[TM] Ru3Pt4NiAl4 (Cm), Pb substituting for Pt (next to 3 Al and 5 Ru), 1 in 12 (remark: doubtful: it includes the strain energy of another functional's geometry): substitution energy E_sub = 1.70 eV